Calculated properties

alpha-alumina, C$_{\mathrm{O}}$–Ga$_{\mathrm{Al}}$ center, C1-symmetric defect with net charge +3 by PBEsol at r²SCAN's lattice => mean separation of the defect's carbon atom from 2 neighbouring oxygen atoms 1.417 Å